Crystal; Symmetry; System; Theory; Remark; Result
hexagonal La2O3; P-3m1, no. 164; point defect C(La), net magnetization 2 μB (q = +3), 1 μB (q = +2); HISS; the same atoms are lower as another defect; "mass-weighted displacement ΔQ between the charge states (+3/+2) 3.70 amu^½ Å; largest displacement of an atom between the charge states (+3/+2) 0.28 Å"
Al3InP4; P-43m, no. 215; point defect Na(Al), alloy with ordered site occupancies; HSE; -; "zero phonon line (electron capture at charge -1) 1.38 eV; relaxation energy (electron capture at charge -1) 0.32 eV; mean phonon energy (electron capture at charge -1) 33 meV; lower bound on the Huang Rhys factor (electron capture at charge -1) 9.6; classical barrier to nonradiative capture (electron capture at charge -1) 0.87 eV; emission peak if radiative (electron capture at charge -1) 1.06 eV"
bixbyite Dy2O3; -; point defect Zn(Dy), Wyckoff 8a site, 6-fold coordinated by O, mean neighbour distance 2.28 Å; DD-RSH-CAM; "a lower state may be missing; a charge may not be stable; the host's gap may be too wide; this method missed its lab check; 4f levels left out"; "transition level above valence band (-1/-3) 6.67 eV; transition level below conduction band (-1/-3) 0.06 eV"
non-crystalline La2Hf2O7; -; reaction La-O + NH3 → La-NH2 + H-O of one molecule with one La-O bond, at a representative 2.55 Å La–O bond, with the attacked La coordinated by 8 O, and the leaving O by 1 Hf and 3 La at 101°, 111° and 115° to that bond; PBE0-D3(BJ) on r2SCAN+rVV10 geometries; "a learned potential made the glass; the attacked bond doesn't fully break; a higher saddle may lie on the way"; computed gap of the cell at Γ (at the transition state) 5.85 eV
amorphous InGaZnO4 (a-InGaZnO4); -; "Ga atom (neighbours O at 1.86, 1.90, 1.92, 1.97 and 2.19 Å; nearest metal Ga at 2.75 Å; 4.51 Å from the defect) at an O vacancy holding one H (charge 0; as H on metal; the missing O was bonded to 2 Ga and 1 Zn; nearest metals Ga at 1.7 Å, Ga at 1.8 Å, Zn at 2.0 Å, Zn at 3.8 Å and In at 3.8 Å)"; r²SCAN; "a learned potential made the glass; it may ionize in a larger cell; this form is never the stable one in HSE06"; "net s spin on the atom (in its PAW sphere) 0.002 electrons; net p spin on the atom (in its PAW sphere) 0.001 electrons; net d spin on the atom (in its PAW sphere) 0.001 electrons"
the gas-phase ligand exchange Ti(CH3)CpCl2 + Al(CH3)3 → Ti(CH3)2CpCl + Al(CH3)2Cl; -; -; transition-state theory with Eckart tunneling on ωB97M-V//ωB97X-D3(BJ); "not checked against measurements; overstated, as the saddle lies below the reactants"; "log10 of the reaction probability per collision (100 °C, high-pressure limit) -6.4; log10 of the reaction probability per collision (200 °C, high-pressure limit) -6.4; log10 of the reaction probability per collision (300 °C, high-pressure limit) -6.3; log10 of the reaction probability per collision (400 °C, high-pressure limit) -6.3"
a bilayer of ZrSSe (S-Zr-Se from the bottom) on GaSe in AbbA BcA stacking; -; sites lettered from the bottom, anions in capitals, strained to a common lattice; r2SCAN+rVV10; not checked against measurements; "valence band maximum relative to the vacuum above (at 0.18 of the way from Γ to K) -6.080 eV; share of the valence band maximum on layer 1 from the bottom 88 %; share of the valence band maximum on layer 2 from the bottom 12 %; conduction band minimum relative to the vacuum above (at M) -5.216 eV; share of the conduction band minimum on layer 1 from the bottom 1 %; share of the conduction band minimum on layer 2 from the bottom 99 %"
single cadmium adatom on suspended monolayer GaS without defects; -; -; RPBE on r2SCAN+rVV10 geometries; not checked against measurements; barrier to pass through the sheet from where it lands 3.66 eV
extra Sr atom in OSG (SiCOH) with a CH3:Si ratio of 1:3; -; midgap Fermi level; HSE06 on r2SCAN geometries; "not checked against measurements; the glass is a bond-switching model"; most stable charge state 2 e
conversion of adsorbed MoCl5 and adsorbed SiH3 into adsorbed MoCl4 and adsorbed SiH3Cl on Si-terminated Mo5Si3(110); -; -; optB88-vdW//rev-vdW-DF2; "this method puts whole depositions too far uphill; a bond is so stretched that an adsorbate may be little more than its pieces"; reaction energy (each species adsorbed separately) -0.22 eV
monoclinic HfO2(-111) fluorinated to 18.3 F atoms/nm²; -; "surface Hf atom (bonded to 5 F and 3 O, and to N of the adsorbate; 1.6 Å below the adsorbate-free surface's top heavy atom) beside intact adsorbed N2H4, adsorbed at an areal density of 0.76/nm²"; HSE06 ΔSCF on r2SCAN+rVV10 geometries; "its lab check passed, but had no case like this; the surface is metastable, as it has a lower form; a bond of the surface opens; less sure for a transition metal in a compound"; core-level Hf 4f7/2 binding-energy shift (relative to the substrate's own line) 1.05 eV
quartz-type GeO2; -; Si(Ge)–Si(Ge) center, charge 0, C1 symmetry, local vibrational mode: the 11th highest of 16, in a phonon gap; r²SCAN; may lie within the host's longitudinal optical band; "share of the mode's kinetic energy (on an O 1.63 Å from the defect's Si, the higher in share of 2 such) 0.03; share of the mode's kinetic energy (on an O 1.63 Å from the defect's Si, the lower in share of 2 such) 0.02; angle of the motion from the c axis (for one of the defect's two Si) 72 degrees"
amorphous Ga2O3 (a-Ga2O3); -; "O atom (bonded to 3 Ga; 3.04 Å from the defect) at interstitial H (charge +1; as a hydroxyl; nearest metals Ga at 2.3 Å, Ga at 2.4 Å, Ga at 2.7 Å, Ga at 2.7 Å and Ga at 3.0 Å)"; r²SCAN; "such values missed their lab check; a learned potential made the glass"; "quadrupole coupling C_Q of ¹⁷O 3.24 MHz; field-gradient asymmetry η 0.49"
Zn-S bond oxidation in an aqueous medium with H2O2 as the oxidizing agent (ZnS represented by a Zn(OH)(H2O)2-SH cluster); -; 3 extra explicit H2O, [etchant] = 1 M, multistep oxidation pathway; PBE0-D3(BJ)/SMD//B3LYP-D4; "this method missed its lab check; includes the metal's uptake of water; the metal may hold too few waters"; "Gibbs energy of the reactant complex relative to the separated reactants (25 °C) -13.7 kJ/mol; Gibbs energy of the first transition state relative to the separated reactants (Zn-O forms and H transfer, 25 °C) 19.2 kJ/mol; Gibbs energy of the intermediate relative to the separated reactants (with the bond whole and a new group other than water on the metal, 25 °C) -7.5 kJ/mol; Gibbs energy of the second transition state relative to the separated reactants (Zn-O forms, S-O forms, Zn-S breaks, O-O breaks and H transfer, 25 °C) 99.5 kJ/mol; Gibbs energy of the product complex relative to the separated reactants (25 °C) -164.1 kJ/mol"
AlCl3 on Al3Ta(110) with Al termination and an F precoverage of 15.1 per nm²; -; simulation cell of 1.4 nm² in the surface plane; rev-vdW-DF2; "the surface itself rearranges; the layer rearranges into a lower form than its reference; it may split as it lands; the search may have missed a lower arrangement of the layer; may include a further rebuilding of the surface"; "shortest bond from adsorbate Cl to surface Al 2.25 Å; longest Al-Cl bond length within the adsorbate 2.31 Å"
•Ge≡Ge3 defect near the SiO2/Ge(001) interface; -; distance from interface 1 into the Ge: 0.7 Å; HSE; "one site in one model; this method missed its lab check"; isotropic Ge-73 hyperfine coupling of the atom with the most spin (charge state 0) -165.9 MHz